Simulation summary

1. Gd₂LuNO₅Ti (Cmc2₁): r2SCAN+U ΔSCF, scaled to measurement estimated energy of the first Ce³⁺ 4f–5d absorption band 2.35 eV
2. Gd7Cu16TiO32 (P1): r2SCAN+U (remark: the magnetic order is undecided) largest atom-resolved magnetic moment 6.90 μB, saturation magnetisation μ_0M_s 1.10 T, energy advantage of parallel spin alignment over the best alternative arrangement 0.0 meV per magnetic atom
3. Bi₂Na₆O (R3̄), (21̄1̄3) surface: r2SCAN+rVV10 surface formation energy 0.39 J/m²
4. BaLa₂N₄₀Si₂₈ (P1): DFT (r2SCAN) Young's modulus of elasticity 257 GPa
5. B₄BiO₁₂Sc₃ (R3̄): DFT (r2SCAN) cell volume per atom 10.7 Å³ per atom
6. Fe4GaAl5 (Pmmm): DFT (r2SCAN) bulk modulus B_0 113 GPa
7. LaO₉V₃ (C222₁), (130) surface: DFT (r2SCAN) surface formation energy 0.52 J/m²
8. O₅Sc₃Tl (Pnma): hybrid DFT (HSE06) calculated electronic band gap 3.56 eV
9. C₃Sc₂Ta (P3̄m1): DFT (r2SCAN) (remark: the magnetic order is undecided) largest atom-resolved magnetic moment 0.17 μB, saturation magnetisation μ_0M_s 0.04 T, abs((N_↑ − N_↓)/(N_↑ + N_↓)) at E_F 5 %, energy advantage of parallel spin alignment over the best alternative arrangement 2 meV per magnetic atom
10. dimolybdenum nitride (Mo₂N) (P4/nmm): revTPSS density ρ 9.64 g/cm3, DOS at E_F 0.45 per eV per atom [expt.: Mo2N (phase not stated): density 9.46 g/cm³]
11. Cl₂MnS₂Sn₂ (C2/m): r2SCAN+rVV10 G 10 GPa, Young's modulus of elasticity 28 GPa
12. Bi₂O₁₂P₃Rb₃ (C2/c): hybrid DFT (HSE06) calculated E_g^dir 4.74 eV, calculated SOC-corrected band gap 3.87 eV
13. Fe2MnGe (Cmcm), interstitial H: DFT (r2SCAN) M_tot(host cell + one H atom) − M_tot(host cell) -1.02 μB, drop in the cell's total magnetization with one H atom added 1.02 μB
14. AlO₃Rh (R3̄): DFT (r2SCAN) G 122 GPa, Young's modulus of elasticity 315 GPa
15. Na2TlVO4 (I-42m): hybrid DFT (HSE06) calculated electronic band gap 4.43 eV
16. BiGaO₃ (R3̄): hybrid DFT (HSE06) calculated E_g^dir 4.08 eV
17. NaGdZn6V16O48 (P1): DFT (r2SCAN) bulk modulus B_0 67 GPa
18. Sr5(PO4)3Cl (P63/m): an estimate of Eu²⁺'s light (r2SCAN+U ΔSCF and a learned potential's force constants, scaled to measurement) Eu²⁺ 5d-4f PL energy (est.) 2.60 eV
19. Mg₂NiO₃ (P6₃/mmc): r2SCAN+U cell volume per atom 9.3 Å³ per atom
20. F₄Mg₁₃O₂₈Sb₄Zn₇ (I4̄2m): DFT (r2SCAN) bulk modulus B_0 137 GPa
21. MoS₆Ta₃ (P6₃/mcm): r2SCAN+rVV10 net magnetization 0.00 μ_B/atom
22. Al₇Cu₇Mg₁₆Se₃₂Tl₂ (Amm2): r2SCANh calculated electronic band gap 1.29 eV
23. AsBiBrIMg (R3m): the study of doping limits (r2SCAN+rVV10, against HSE06's band edges) n-type Fermi-level pinning position below the conduction band edge 0.50 eV
24. orthorhombic lanthanum yttriate (Pnma), (100) surface: DFT (r2SCAN) ionisation energy 5.38 eV